Compound	Symmetry	Method	Remark	Result
Ga7N2As3Sb2	R3m	HSE06	-	electronic density of states near the Fermi level (within about 0.4 eV) 0.092 states/eV per atom
NiO6SSr	P312	r²SCAN	-	hole effective mass (harmonic mean over directions) 2.553 m_e; modulus of rigidity (Hill average) 66.80 GPa; Hill-averaged Young's modulus 171.4 GPa; stiffness matrix element C11 284.9 GPa; stiffness matrix element C12 104.9 GPa
Cs4F3Br	Pmmm	PBEsol	doubtful	hole effective mass (harmonic mean over directions) 0.968 m_e
ordered W0.25Mo0.75S1.5Se0.5	Imm2	PET-MAD-S 1.6+D3(BJ) (machine-learned potential)	-	average volume per atom 18.5 Å³ per atom
zinc indium arsenide (Zn2InAs2)	I4/mmm	PBEsol	-	calculated electronic band gap 0.00 eV
Fe14AlSi	Cmmm	r²SCAN	-	net spin moment 2.23 μB per atom
magnesium tin sulfide (MgSnS2)	Pmm2	WC	doubtful: it includes the strain energy of another functional's geometry	energy per atom referenced to the Pmmm atomic arrangement 7.460 meV/atom
Cs2Zn2SbP	P-6m2	r²SCAN	-	onset of the high-absorption region (α ≥ 10/μm) 1.710 eV; reflectivity at 589 nm 30.35 %; 589 nm refractive index 3.148; k at 589 nm 0.935; 193 nm refractive index 1.277; k at 193 nm 1.694